Simulation summary

rev-vdW-DF2 predicts that COOH adsorbed on the (0001) face of ruthenium already covered with 1.9 cyclopentadienyl ligands per square nanometer (slab area 1.59 × 10⁻¹⁴ cm² per cell) (remark: this method missed its lab check on clean surfaces) has a formation energy (against H2O(g), CH4(g) and H2(g)) of 0.92 eV.